DFT results

We ran DFT (r2SCAN) on an O atom (bonded to 1 In, 1 Ga and 1 Zn; 3.90 Å from the defect) at interstitial H (charge -1; as a hydroxyl; nearest metals Zn at 2.4 Å, Ga at 2.6 Å, In at 2.6 Å, In at 2.7 Å and Ga at 2.9 Å) in low-density a-InGaZnO₄ model with ρ = 5.24 g·cm⁻³ (remark: such values missed their lab check; a learned potential made the glass; metals trap two of the electrons, and in HSE06 such forms are almost never as stable as charge +1) and found that its ¹⁷O quadrupolar coupling constant C_Q is 4.44 MHz and its quadrupole asymmetry parameter η is 0.45.